SiCl$_{4}$ on a clean Ge(111) slab with a (2×2) adatom–rest-atom structure, coverage 0.60 per nm², reacted: split into SiCl3 (on Ge) and Cl (on Ge), 1 Si-Cl bond opened / ωB97M-V//r²SCAN+rVV10 (remark: the same calculation in r2SCAN+rVV10 missed its lab check; other products may be lower) / ΔE$_{ads}$, reactive, from the gas phase (exothermic < 0) -1.99 eV
Zr(OiPr)4 adsorbed on α-cristobalite SiO2(101) with 4.9 single silanols per nm², coverage 0.61 per nm², reacted: ZrC12H29O4 (with H from the surface, on O) / rev-vdW-DF2//r²SCAN+rVV10 (remark: the same calculation in r2SCAN+rVV10 missed its lab check; counts from the monomer, though the vapour can be largely dimers; other products may be lower) / ΔE$_{ads}$, reactive, from the gas phase (exothermic < 0) -1.78 eV
H$_{2}$S on clean monoclinic HfO$_{2}$($\bar{1}$11), coverage 0.76 per nm², reacted: split into SH (on Hf) and H (on O), 1 S-H bond opened / RPBE-D3//r²SCAN+rVV10 (remark: not checked against measurements; other products may be lower) / ΔE$_{ads}$, reactive, from the gas phase (exothermic < 0) -1.24 eV
MeCHO adsorbed on Si0.5Ge0.5(100)-(2×1), with one H on each dimer atom, coverage 0.82 per nm², reacted: C2H5O (with H from the surface, on Si) / ωB97M-V//r²SCAN+rVV10 (remark: not checked against measurements; one random arrangement of the alloy; other products may be lower) / ΔE$_{ads}$, reactive, from the gas phase (exothermic < 0) -1.87 eV
HCHO on the 2×1 reconstructed Si(100) surface terminated by one Cl per dimer atom, coverage 0.85 per nm², reacted: its O on 1 Si, its C on 1 Si, inserted into a surface bond, and in the surface 1 Si-Si bond opened / rev-vdW-DF2//r²SCAN+rVV10 (remark: not checked against measurements; other products may be lower) / ΔE$_{ads}$, reactive, from the gas phase (exothermic < 0) -1.12 eV
hexafluorobutadiene adsorbed on Ir(111), with a quarter layer of O in fcc hollows (2×2), coverage 0.98 per nm², reacted: split into F (on Ir) and C4F5 (on Ir and O), 1 C-F bond opened / vdW-DF2 (remark: not checked against measurements; other products may be lower) / ΔE$_{ads}$, reactive, from the gas phase (exothermic < 0) -1.83 eV
NF$_{3}$ on amorphous Al$_{2}$O$_{3}$ bearing 7.2 nm⁻² F, coverage 0.90 per nm², reacted: split into NO (with O from the surface, unbound) and 3 × F (on Al), 3 F-N bonds opened / RPBE-D3//r²SCAN+rVV10 (remark: not checked against measurements; one small patch, and a learned potential made the glass; the surface is metastable, as it has a lower form; other products may be lower) / ΔE$_{ads}$, reactive, from the gas phase (exothermic < 0) -4.31 eV
Mo(110) with adsorbed H$_{2}$ and no other surface species or termination layer, coverage 0.89 per nm², reacted: split into 2 × H (on Mo), 1 H-H bond opened / RPBE (remark: the same calculation in r2SCAN+rVV10 missed its lab check; other products may be lower) / ΔE$_{ads}$, reactive, from the gas phase (exothermic < 0) -0.98 eV